Simulation summary

DFT-r2SCAN run on Sc2RhPt9 in P4/mmm finished: mean spins with what they induce (Rh) = 1.93 μB
DFT-r2SCAN run on Hf3Fe2In3 in P-62m finished: mean spins with what they induce (Fe) = 1.24 μB
DFT-r2SCAN run on VAl12 in Im-3 finished: mean spins with what they induce (V) = 1.58 μB
DFT-r2SCAN run on Y2GeRuO8 in C2 finished: mean spins with what they induce (Ru) = 2 μB